crystal; case; functional; remark; energy relative to AbBcA BaCcB stacking [meV per unit cell]; interlayer spacing between the facing atomic planes [Å]
bilayer of α-In2Se3-type In2S3 (fourfold side up) on α-In2Se3-type In2S3 (fourfold side down) in AbBcA AcBbA stacking; biaxial strain of -2%, stacking sequence read from the bottom up, capital letters denote anions; r2SCAN+rVV10; "not checked against measurements; a layer's own planes slip at some shifts, so it may keep its form only by symmetry"; 84.27; 3.756